Calculated properties

[HISS] NaCaLaCl6 (sodium calcium lanthanum chloride) in P3 (remark: doubtful): hole mass (harmonic mean over directions) = 2.316 m_e
[WC] BiY2SbSe6 in Pm: hole mass (harmonic mean over directions) = 0.821 m_e
[PBEsol] AlAg2BTe3Se in P1: hole mass (harmonic mean over directions) = 0.217 m_e, shear modulus (Hill average) = 20.68 GPa, Young's modulus (Hill average) = 55.49 GPa, highest zone-centre vibration of the computed cell = 523.4 cm⁻¹, energy of mixing from Ag2AlBSe4 and Ag2AlBTe4 in the I-4 structure = 8.490 meV/atom, Poisson's ratio (Hill average) = 0.342
[r²SCAN] BaSr3H4P4 in Imm2: hole mass (harmonic mean over directions) = 0.640 m_e
[r²SCAN] K2SnCd2Te4 (potassium tin cadmium telluride) in C2/m (remark: doubtful): hole mass (harmonic mean over directions) = 0.625 m_e
[SCAN+rVV10] ordered In0.4Ga0.2Al0.4Sb in Imm2: hole mass (harmonic mean over directions) = 0.080 m_e
[r²SCAN] Cd2Hg2ZnTe5 in Cm: hole mass (harmonic mean over directions) = 0.125 m_e
[PBEsol] Rb2MnSnS4 in I-42m: hole mass (harmonic mean over directions) = 1.514 m_e, shear modulus (Hill average) = 14.03 GPa, Young's modulus (Hill average) = 35.52 GPa, highest zone-centre vibration of the computed cell = 350.1 cm⁻¹, largest spin moment on one atom = 4.188 μB, Poisson's ratio (Hill average) = 0.266
[r²SCAN] CaTlAlS4 (calcium thallium aluminum sulfide) in Cmcm (remark: doubtful): hole mass (harmonic mean over directions) = 1.455 m_e
[r2SCAN+D3(BJ)-ATM] SrCa2As2 (strontium calcium arsenide) in P-3m1: hole mass (harmonic mean over directions) = 0.620 m_e
[PBEsol] VCu3S2Te2 in Cmm2: hole mass (harmonic mean over directions) = 0.400 m_e, shear modulus (Hill average) = 25.00 GPa, Young's modulus (Hill average) = 63.04 GPa, Poisson's ratio (Hill average) = 0.261, longitudinal speed of sound in a polycrystal = 3.779 km/s
[r2SCAN+D3(BJ)-ATM] K2HSeI in P2_1/m: hole mass (harmonic mean over directions) = 1.518 m_e, highest zone-centre vibration of the computed cell = 2363 cm⁻¹
[r²SCAN] Cu3AlGa2O6 in C2/m (remark: doubtful): hole mass (harmonic mean over directions) = 2.099 m_e
[optPBE-vdW] MgV2I6 (magnesium vanadium iodide) in C2/m (remark: doubtful): hole mass (harmonic mean over directions) = 3.574 m_e
[r²SCAN] ordered CsSbSe0.5Te1.5 in P1 (remark: doubtful: two programs disagree under PBEsol): hole mass (harmonic mean over directions) = 2.478 m_e
[r2SCAN+D3(BJ)-ATM] YLi2SbTe2Se2 in P2/m: hole mass (harmonic mean over directions) = 0.273 m_e
[PBEsol] ZnAl2SnN4 (zinc aluminum tin nitride) in I-42m: hole mass (harmonic mean over directions) = 0.429 m_e, shear modulus (Hill average) = 88.47 GPa, Young's modulus (Hill average) = 227.0 GPa, elastic constant C11 = 239.0 GPa, elastic constant C12 = 141.4 GPa
[r²SCAN] K2LaBiTe4 (potassium lanthanum bismuth telluride) in P2/m: hole mass (harmonic mean over directions) = 0.638 m_e
[LDA] As2SO6 in C2/c: hole mass (harmonic mean over directions) = 1.421 m_e
[rVV10] ordered Sr0.5Ca0.5I0.25Br1.75 in Cm: hole mass (harmonic mean over directions) = 0.981 m_e, shear modulus (Hill average) = 7.65 GPa, Young's modulus (Hill average) = 19.73 GPa, highest zone-centre vibration of the computed cell = 210.6 cm⁻¹, energy of mixing from SrCaI4 and SrCaBr4 in the P2/m structure = 3.971 meV/atom, Poisson's ratio (Hill average) = 0.289
[rMGGAC] SrMgTe2 in R-3m: hole mass (harmonic mean over directions) = 0.400 m_e
[r2SCAN+D3(BJ)] LiAgGeO3 in P212121: hole mass (harmonic mean over directions) = 2.969 m_e
[PBEsol] NiSe6Br2 in P-1: hole mass (harmonic mean over directions) = 1.349 m_e
[BEEF-vdW] MgCd5S4Se2 in Pmm2: hole mass (harmonic mean over directions) = 0.340 m_e
[rVV10] Sn3S2Se4 in P3m1: hole mass (harmonic mean over directions) = 0.635 m_e, shear modulus (Hill average) = 17.90 GPa, Young's modulus (Hill average) = 45.92 GPa, elastic constant C11 = 98.26 GPa, elastic constant C12 = 29.94 GPa
[HSE06+D3(BJ)] ordered ScOI0.5Br0.5 in C2/m (remark: doubtful): hole mass (harmonic mean over directions) = 0.708 m_e
[TASK] gallium arsenate in Cmmm: hole mass (harmonic mean over directions) = 1.342 m_e
[r²SCAN] Ca3Al2GaSi2NbO14 in C2 (remark: doubtful): hole mass (harmonic mean over directions) = 3.312 m_e
[TASK] La2ScAlO6 in P-6m2: hole mass (harmonic mean over directions) = 1.556 m_e
[SOGGA] Ba2O8IBr3 in C2: hole mass (harmonic mean over directions) = 1.636 m_e
[LDA] ordered Mg0.5Cd0.25Zn0.25O in R3m: hole mass (harmonic mean over directions) = 1.123 m_e
[r²SCAN] Ge2BiAsSe5 in Cm (remark: doubtful: the gap is so narrow that the bands may be inverted): hole mass (harmonic mean over directions) = 0.236 m_e